compound  case  theory  remark  result
Si substituting for Co at the coincidence interface of B20 CoSi(001) with N-terminated TiN(111)  one antisite atom per 1.15 nm², 6:15 coincidence of surface cells, 0° rotation, TiN strained by 1.5% and -2.4%  DFT-r2SCAN  not checked against measurements; an idealized interface, with no sites tried inside the TiN; may not be fully relaxed; the host has moments that may be an artifact; the interface was relaxed in a higher electronic state  surface segregation energy E_seg^surf relative to the antisite in bulk CoSi, antisite on the CoSi fracture surface (negative if bound) -2.48 eV
substitutional Al on the Si site at the CSL interface of B20-type CoSi(001) against O-terminated α-quartz SiO₂(0001)  one solute atom per 1.54 nm², with SiO₂ strained 2.9% and 1.8% to fit a 8:7 surface-cell match at 0° rotation  DFT-r2SCAN  not checked against measurements; an idealized interface, with no sites tried inside the SiO2; the partner has distorted; the host has moments that may be an artifact; the interface was relaxed in a higher electronic state; the conductor would break within itself first; the fracture surfaces are metastable; the bare oxygen-rich face may have a lower form  free-surface segregation energy from a substitutional site in bulk CoSi (negative if bound), solute on the CoSi fracture surface -0.46 eV
Si substituting for Co at the coincidence interface of B20 CoSi(001) with Ru(0001)  interfacial area of 0.96 nm² per antisite, 5:15 surface-cell matching, rotated 11.6°, strains of 2.5% and -1.4% applied to Ru  DFT-r2SCAN  not checked against measurements; an idealized interface, with no sites tried inside the Ru; the host has moments that may be an artifact; the interface was relaxed in a higher electronic state; the conductor would break within itself first  free-surface segregation energy from a substitutional site in bulk CoSi (negative if bound) (antisite atom on the Ru fracture surface) -3.28 eV
Cl substituting for Si at the coincidence interface of B20 CoSi(001) with Ta-terminated WC-type TaN(0001)  one solute atom per 1.54 nm², with TaN strained -0.5% and -1.5% to fit a 8:21 surface-cell match at 0° rotation  DFT-r2SCAN  not checked against measurements; an idealized interface, with no sites tried inside the TaN; the host has moments that may be an artifact; the interface was relaxed in a higher electronic state; the conductor would break within itself first  free-surface segregation energy from a substitutional site in bulk CoSi (negative if bound), solute on the CoSi fracture surface -5.41 eV